Calculated properties

ordered AlAs0.5Sb0.5 (#25)
functional: DFT (PBEsol)
directionally averaged hole effective mass (harmonic mean): 0.288 mₑ
shear modulus (VRH average): 33.27 GPa
Young's modulus (Voigt–Reuss–Hill average): 84.55 GPa
νH: 0.271
theoretical Vickers hardness (Hv, empirical model): 5.025 GPa
longitudinal wave velocity of the polycrystalline aggregate: 5.137 km/s

GaAl3N4 (P3m1), (11-20) surface, 7.9 Å film
functional: rSCAN
ionization potential: 5.95 eV

NiO (nickel monoxide) (#166), Fe_Ni center, 1 of 14 replaced
functional: DFT (PBEsol)
remark: doubtful: the moment doesn't fit the electron count, so bands are partly filled on this k-mesh
total magnetization of the cell: 2.29 Bohr magnetons
maximum spin magnetic moment on a single atom: 3.433 Bohr magnetons

zincblende Si0.5Ge0.5, neutral V_Ge center, 32-atom supercell
functional: TPSS
remark: doubtful: the moment doesn't fit the electron count, so bands are partly filled on this k-mesh
total magnetization of the cell: 0.667 Bohr magnetons
maximum spin magnetic moment on a single atom: 0.042 Bohr magnetons

BeLiP(100) surface (#129), film thickness 9.0 Å
functional: PBE+D3(BJ)
CBM depth below vacuum: 3.11 eV

ordered NiP0.5As0.5(11-20) surface (#187), film thickness 5.2 Å
functional: DFT (PBE)
remark: doubtful: it includes the strain energy of another functional's geometry
specific surface energy: 0.98 J/m²

Al2InN3 (#156), Sn_In center, doped with 25% tin
functional: DFT (PBE)
a: 3.253 Å
cell parameter along the c axis: 8.124 Å
average nearest-neighbor distance at the 4-coordinate dopant site: 2.100 Å
relative change in mean atomic volume: 0.431 %

ordered GaSe0.5S0.5 (#156), Te_S center (site 1 of 2), 1 of 8 replaced
functional: r²SCAN+D3(BJ)
remark: doubtful: it includes the strain energy of another functional's geometry
ΔE_sub: 0.95 eV